formula; symmetry; method; strain at the best match to Si(111) that keeps its symmetry [%]; smallest cell that fits Si(111) within 2% [Å²]; strain at the best simple match to Si(111) that keeps its symmetry [%]; strain at the best simple match to Si(111) [%]
Ba3TiO5; #161; DFT (r2SCAN); 1.5; 51; 1.5; 1.5